First-principles data

| crystal | space group | case | functional | remark | formation enthalpy [eV] |
|---|---|---|---|---|---|
| As3 Ga3 In1 P1 | R3m | point defect P_Ga× (site 2 of 3), 32 atoms per supercell, pure elements as reference | r2SCAN+rVV10 | - | 2.66 |
| Ag1 Ge3 Sr1 | I4mm | point defect V_Sr×, 25 atoms per supercell, pure elements as reference | optPBE-vdW | doubtful: it includes the strain energy of another functional's geometry | 2.66 |
| Ga1 O6 Sr2 Ti1 | Fm3̄m | point defect V_Sr×, 30 atoms per supercell, pure elements as reference | r2SCAN | - | 10.30 |
| Ca1 Cu4 Mg2 | I4/mmm | point defect V_Ca×, 28 atoms per supercell, pure elements as reference | PET-OMAD-S (machine-learned potential) | - | 2.77 |